We ran rev-vdW-DF2 on NbWS₃Te (P3m1) and found that its V/N is 20.2 Å^3/atom. We ran PET-OMat-S (machine-learned potential) on WMoO6 (P4mm) (-2.4% biaxial strain in the (001) plane) and found that its V/N is 14.0 Å^3/atom.